Compound  Space group  System  Theory  Mass-weighted displacement ΔQ between the charge states (+2/+1) [amu^½ Å]  Largest displacement of an atom between the charge states (+2/+1) [Å]
zinc-blende GaP  F-43m  Sb on Ga's site, net spin 0 μB at charge +2 and 1 μB at charge +1  HSE  1.79  0.12